Simulation summary

DD-RSH-CAM predicts that a Sc substitutional on B in zinc-blende BP (remark: not converged with the cell's size; less sure for a partly filled d or f shell; a charge may not be stable) has a charge-state transition level (+2/+1) referenced to the VBM of 0.30 eV and a charge-state transition level (+2/+1) under the CBM of 1.65 eV.

DD-RSH-CAM gives Ta in an interstitial position in C-type Dy2O3 (remark: a lower state may be missing; spin-orbit coupling matters here, and is left out; a charge may not be stable; less sure for a partly filled d or f shell; the host's gap may be too wide; this method missed its lab check) a charge-state transition level (0/−1) referenced to the VBM of 6.10 eV and a charge-state transition level (0/−1) under the CBM of 0.62 eV.

r²SCAN gives a Ni substitutional on B in cubic BAs (net spin 3 μB at charge 0 and 2 μB at charge -1) (remark: this method missed its lab check) a charge-state transition level (0/−1) referenced to the VBM of 0.55 eV and a charge-state transition level (0/−1) under the CBM of 0.82 eV.

r²SCAN predicts that interstitial O in a non-crystalline In-Ga-Zn mixed oxide (In:Ga:Zn = 1:4:1 by moles of metal) (at a site where it rests at charge 0 as a peroxide ion, with O bonded to Ga at 2.06 Å, In at 2.26 Å, Zn at 2.29 Å, and O bonded to Ga at 1.97 Å, In at 2.17 Å) (remark: a learned potential made the glass; not checked against measurements, and a related check on crystals missed; a single hole may be bound too weakly; one site in one model) has a charge-state transition level (−1/−2) referenced to the VBM of 0.67 eV.

HISS gives a Cu substitutional on Al in rhombohedral LaAlO3 in R-3c (net spin 1 μB at charge +1 and 2 μB at charge 0) (remark: this method missed its lab check) a charge-state transition level (+1/0) referenced to the VBM of 0.34 eV and a charge-state transition level (+1/0) under the CBM of 5.82 eV.

DD-RSH-CAM predicts that W on Si's site in ZrSiO4 in I41/amd (remark: spin-orbit coupling matters here, and is left out; less sure for a partly filled d or f shell; the carriers may be the host's own; a charge may not be stable) has a charge-state transition level (−1/−4) referenced to the VBM of 7.14 eV and a charge-state transition level (−1/−4) under the CBM of 0.86 eV.

HSE06 predicts that the O–vacancy pair in cubic diamond (C) (net spin 2 μB at charge 0 and 3 μB at charge -1) (remark: the spin is unsure) has a charge-state transition level (0/−1) referenced to the VBM of 2.95 eV and a charge-state transition level (0/−1) under the CBM of 2.35 eV.

r2SCAN+rVV10 on r2SCAN geometries gives an added gallium atom in amorphous SiOₓ at x = 1.75 (mean over cells' lowest sites) (remark: not checked against measurements; the glass is a bond-switching model; a charge between them is left out, as it didn't stay on the guest; inside a band) a charge-state transition level (+3/+1) referenced to the VBM of -0.13 eV.

r2SCAN with HSE06 band edges + a hydrogenic model with r2SCAN's band mass predicts that Ti in an interstitial position in tetragonal GeO2 (remark: a lower state may be missing; less sure for a partly filled d or f shell; the host's gap may be too narrow) has a charge-state transition level (+2/+1) referenced to the VBM of 3.67 eV, a charge-state transition level (+2/+1) under the CBM of 0.09 eV, a charge-state transition level (+1/0) referenced to the VBM of 3.73 eV and a charge-state transition level (+1/0) under the CBM of 0.02 eV.

HSE06 gives an O vacancy adjacent to a Ca substitutional on Y in C-type Y2O3 (in its lowest form at each charge) (remark: not checked against measurements) a charge-state transition level (0/−1) referenced to the VBM of 4.62 eV, a pressure coefficient of ε(0/-1) − EV of 12 meV/GPa and a linear pressure coefficient of E_CBM − ε(0/-1) of 17 meV/GPa.

rev-vdW-DF2 gives Ga adatom on free-standing monolayer 2H-MoS2 (remark: depends on the cell's size; a carrier spreads over the cell; such values missed their lab check) a charge-state transition level (+1/0) referenced to the VBM of 1.33 eV, a charge-state transition level (+1/0) under the CBM of 0.40 eV and a vacuum-referenced (+1/0) charge transition level of -4.83 eV.

DD-RSH-CAM gives Gd on Hf's site in HfSiO4 in I41/amd (remark: a lower state may be missing; a charge may not be stable; this method missed its lab check; 4f levels left out) a charge-state transition level (0/−1) referenced to the VBM of 1.46 eV and a charge-state transition level (0/−1) under the CBM of 7.43 eV.

HSE06 predicts that Br on S's site in stibnite Sb2S3 in Pnma (on the 4c site with 3 Sb neighbours at a mean 2.75 Å) (remark: this method missed its lab check) has a charge-state transition level (+1/−1) referenced to the VBM of 1.48 eV and a charge-state transition level (+1/−1) under the CBM of 0.36 eV.

r²SCAN predicts that an Ir substitutional on Ga in GaAs (net spin 2 μB at charge 0 and 3 μB at charge -1) (remark: the spin is unsure; this method missed its lab check) has a charge-state transition level (0/−1) referenced to the VBM of 0.71 eV and a charge-state transition level (0/−1) under the CBM of 0.25 eV.

HSE06 gives a Li substitutional on In in ordered In0.25Al0.75P in P-43m (an ordered alloy) (remark: the host's gap may be too narrow) a charge-state transition level (0/−1) referenced to the VBM of 0.45 eV, a charge-state transition level (0/−1) under the CBM of 1.95 eV, a charge-state transition level (−1/−2) referenced to the VBM of 0.88 eV and a charge-state transition level (−1/−2) under the CBM of 1.53 eV.

r²SCAN predicts that a C self-interstitial adjacent to a Mg substitutional on Si in 4H-SiC (on the quasi-cubic site of Si, net spin 1 μB at charge +1 and 0 μB at charge 0, in a metastable form at charge +1) (remark: one charge would lose its carrier to a band; this method missed its lab check) has a charge-state transition level (+1/0) referenced to the VBM of -0.01 eV and a charge-state transition level (+1/0) under the CBM of 2.62 eV.